First-principles data

Zr2TaSbN4 in P-6m2, #187; DFT-PBE (remark: doubtful: it includes the strain energy of another functional's geometry); formation energy: -1.0 eV/atom
Mg2Zn in Fm-3m; DFT (LDA); formation energy: 0.0 eV/atom
ordered GaP0.25As0.25Sb0.5 in I-42m, #121; DFT-PBEsol; formation energy: -0.2 eV/atom
NaS4I in I4_1/amd, #141; DFT-PBE (remark: doubtful: it includes the strain energy of another functional's geometry); formation energy: -0.1 eV/atom
Cs3NaF4 in Pm-3m; DFT-PBE; formation energy: -2.5 eV/atom
BaMg2Sb2 in P-3m1, #164; PBEsol+D3 (remark: doubtful: it includes the strain energy of another functional's geometry); formation energy: -0.8 eV/atom
Mg2ZnTe3 in I-4m2, #119; DFT-PBEsol; formation energy: -0.7 eV/atom
LaRhSi3 in I4mm, #107; DFT-r2SCAN; formation energy: -0.9 eV/atom
NaTl-type LiZn in Fd-3m; PET-MAD-S 1.6 (machine-learned potential); formation energy: -0.2 eV/atom
AlCo2Ag in P4/mmm, #123; DFT-PBEsol; formation energy: 0.0 eV/atom
WMoC in P3m1, #156; DFT-PBEsol; formation energy: -0.1 eV/atom
rock-salt LaTe in Fm-3m; PET-OMAD-S (machine-learned potential); formation energy: -1.4 eV/atom [expt.: formation enthalpy = -279.2 kJ/mol (298 K, Knudsen effusion mass spectrometry)]
HfNbCN in P3m1, #156; MACE-MPA-0 (machine-learned potential); formation energy: -1.1 eV/atom
HfTi2C3 in P-3m1; DFT-PBEsol; formation energy: -0.9 eV/atom
Ba2BeN2 in I4/mmm, #139; DFT-r2SCAN (remark: doubtful); formation energy: -0.9 eV/atom
B2NP in Amm2; DFT (LDA); formation energy: -0.5 eV/atom
GaIn2 in Fm-3m, #225; WC; formation energy: 0.0 eV/atom
HfMoC in R3m, #160; PET-OMAD-S (machine-learned potential); formation energy: -0.5 eV/atom
TiSiN in I4_1md, #109; PW91 (remark: doubtful: it includes the strain energy of another functional's geometry); formation energy: -0.5 eV/atom
TiWRhCu in P4mm; PET-OMAD-S (machine-learned potential); formation energy: -0.2 eV/atom
half-Heusler TiNiGe; DFT (LDA); formation energy: -0.8 eV/atom
AuAg2Sn in P3m1, #156; DFT-r2SCAN; formation energy: 0.1 eV/atom
TiRu3Al2 in P-3m1; MACE-MPA-0 (machine-learned potential); formation energy: -0.8 eV/atom
ordered AlAs0.25P0.75 in P-43m, #215; PET-OMat-S (machine-learned potential); formation energy: -0.6 eV/atom
PtCuAl in P3m1, #156; DFT-PBEsol; formation energy: -0.3 eV/atom
CsHgBr3 in Pm-3m; PW91; formation energy: -1.3 eV/atom
RuWMo2 in Fm-3m, #225; DFT-r2SCAN; formation energy: 0.2 eV/atom
ReC2 in P6_3/mmc, #194; DFT-PBEsol; formation energy: 1.4 eV/atom
ordered SnSb0.25As0.75 in Pm-3m, #221; AM05 (remark: doubtful: it includes the strain energy of another functional's geometry); formation energy: 0.0 eV/atom
HfWVC2 in R3m, #160; DFT-PBEsol; formation energy: -0.5 eV/atom
Sb2AlNAs2 in I-4m2, #119; DFT-r2SCAN; formation energy: 0.3 eV/atom
V3N in P6322; DFT-r2SCAN; formation energy: -0.8 eV/atom